Computed values

Sc6PdZn5 [Cmmm]
functional: r2SCAN meta-GGA
reflectance (λ = 450 nm): 43 %
reflectance (λ = 550 nm): 46 %
reflectance (λ = 633 nm): 48 %
reflectance (λ = 650 nm): 48 %